Calculated properties

the second transition state in the aqueous cleavage of the Si-H bond of Si(SiH3)(NH2)(OH)-H (a cluster model of silicon with nitrogen) by water, 3 further explicit waters, in pure water, associative path; at this point: Si-H breaks and 2 H transfers by ωB97M-V/SMD//B3LYP-D4 => Si-H Wiberg bond order (bond to the leaving group) 0.21, intrinsic atomic orbital partial charge on the central silicon atom 1.40 e, leaving H atom charge (IAO) -0.25 e
a-InGaZnO4 obtained at a quenching rate of 3 K ps⁻¹, O atom (bonded to 1 In and 2 Ga; 3.66 Å from the defect) at interstitial H (charge -1; as H on metal; nearest metals Zn at 1.8 Å, Zn at 2.0 Å, Ga at 2.0 Å, Ga at 2.8 Å and Zn at 3.1 Å) by LAK on r2SCAN geometries (remark: such values missed their lab check; a learned potential made the glass; usually not the lowest form at this charge) => ¹⁷O quadrupole coupling C_Q (eQV_zz/h) 5.27 MHz
electron-impact dissociative attachment of ScCl3(AsH3) gas forming ScCl2(AsH3) and Cl⁻ by B2GP-PLYP-D3(BJ)//ωB97X-D3(BJ) (remark: not checked against measurements) => reaction threshold energy from thermochemistry at 0 K 1.91 eV
WC-type RuC by optB88-vdW//rev-vdW-DF2 (remark: not checked against measurements; has imaginary modes) => free energy of formation at 200 °C from harmonic phonons 0.559 eV per atom, free energy of formation at 300 °C from harmonic phonons 0.552 eV per atom, free energy of formation at 400 °C from harmonic phonons 0.545 eV per atom